Q: What does DFT (r2SCAN) give for monoclinic Tl2In3Br3I2 in C2/m, no. 12?
A: The V/N is 39 Å3/atom.

Q: What does hybrid DFT (HSE06) give for monoclinic CdHgZn2Te4 in Cm, no. 8 (ε_[100] = +2%, uniaxial) (remark: without LO-TO splitting)?
A: The top zone-centre optical mode is 168 1/cm.

Task: estimate the PET-OMAD-S (machine-learned potential) result for cubic LaCu3B in Pm-3m, no. 221.
Answer: bulk modulus 107 GPa

Task: estimate the hybrid DFT (HSE06) result for hexagonal Mo2GaC in P-6m2, no. 187.
Answer: V/N 13 Å3/atom